{"compound": "Ag2MgSiSe3S", "space_group": "Cm", "system": "Ni incorporated on the Mg sublattice (Ni_{Mg})", "method": "HSE06", "acceptor ionization energy (0/-1) [eV]": 1.17, "E_CBM - E(0/-1) [eV]": 0.73}
{"compound": "cubic boron monoarsenide", "system": "C incorporated on the As sublattice (C_{As})", "method": "r2SCAN with HSE06 band edges", "acceptor ionization energy (0/-1) [eV]": 0.07, "E_CBM - E(0/-1) [eV]": 1.76}
{"compound": "barium metasilicate (BaSiO3)", "space_group": "P2_12_12_1", "system": "vacancy on the Ba sublattice (V_{Ba})", "method": "HSE06", "remark": "further charges may be stable", "acceptor ionization energy (0/-1) [eV]": 1.04, "E_CBM - E(0/-1) [eV]": 5.35, "E(-1/-2) - E_VBM [eV]": 1.04, "E_CBM - E(-1/-2) [eV]": 5.35}
{"compound": "BaGa4O7", "space_group": "Pmn21", "system": "Si on Ga's site, site 4b at 0.12 0.68 0.5", "method": "r2SCAN with HSE06 band edges", "E(+1/0) - E_VBM [eV]": 4.55, "donor ionization energy (+1/0) [eV]": 0.03}
{"compound": "LaSb3Te6", "space_group": "P2_1/m", "system": "antisite Sb on the Te sublattice (Sb_{Te}), 2e Wyckoff site, (x, y, z) = (0.13, 0.25, 0.48)", "method": "HSE06", "acceptor ionization energy (0/-1) [eV]": 0.00, "E_CBM - E(0/-1) [eV]": 0.83}
{"compound": "Cd2ZnTe2Se", "space_group": "Cmc2_1", "system": "vacancy on the Zn sublattice (V_{Zn})", "method": "r2SCAN+rVV10 with HSE06 band edges", "remark": "further charges may be stable", "E(-1/-2) - E_VBM [eV]": 0.72, "E_CBM - E(-1/-2) [eV]": 1.03}
{"compound": "GeTa2O6", "space_group": "Cc", "system": "Ta interstitial (Ta_{i})", "method": "DD-RSH-CAM", "remark": "further charges may be stable", "E(+5/+3) - E_VBM [eV]": 2.37, "E_CBM - E(+5/+3) [eV]": 1.48, "E(+3/+2) - E_VBM [eV]": 2.65, "E_CBM - E(+3/+2) [eV]": 1.20, "E(+2/+1) - E_VBM [eV]": 3.10, "E_CBM - E(+2/+1) [eV]": 0.75}
{"compound": "RbAgSe4", "space_group": "P212121", "system": "Br on Se's site, site 4a at 0.19 0.86 0.1", "method": "DD-RSH-CAM", "E(+1/0) - E_VBM [eV]": 0.75, "donor ionization energy (+1/0) [eV]": 1.55, "acceptor ionization energy (0/-1) [eV]": 1.17, "E_CBM - E(0/-1) [eV]": 1.13}